Crystal  Space group  System  Functional  Remark  Ionization potential [eV]  experimental value
α-quartz SiO2  P3121  (0001) surface, 12.7 Å film  RPBE+D3  -  8.24  SiO2 (amorphous): ionisation energy = 9.4 eV
ordered Cd0.2Zn0.8S0.2Se0.8 (100)  #44  film 8.0 angstroms in thickness  RPBE  -  5.70  -
m-hafnium(IV) oxide (010)  -  film 5.2 angstroms in thickness  HSE06@PBE  -  5.15  -
Ta2O5  Cmmm  (010) surface, 19.5 Å film  GGA-PBE  -  5.58  -
NaCl-type strontium monotelluride (001)  -  film 13.4 angstroms in thickness  GGA-PBE  -  4.53  -
chromium thiobromide (CrSBr)  -  2D sheet  r²SCAN  -  6.40  -
BiNbLi2O6 (11-20)  #148  film 5.2 angstroms in thickness  DFT-LDA  -  6.99  -
calcium diiodide (CaI2)  #58  (001) slab, film 6.8 angstroms in thickness  PBEsol+D3(BJ)  -  5.64  -
Mo2WS6  -  neutral antisite W on the Mo sublattice in a sheet, 36-atom supercell  DFT-LDA  -  6.16  -
Ga5InTe6  #8  2D sheet, 1-layer-thick film  PBE+D3(BJ)  -  4.97  -
ordered VCl1.5Br1.5  -  S-on-Cl substitution in a sheet, 16.7% S-doped  SCAN  doubtful: the cells may differ in a second way, such as a distortion that only some of them made, so their differences needn't come from the stated change  6.73  -
hexagonal cadmium(II) telluride (10-10)  -  film 12.1 angstroms in thickness  GGA-PBE  -  5.30  CdTe (phase not stated): ionisation energy = 5.78 eV (photothreshold)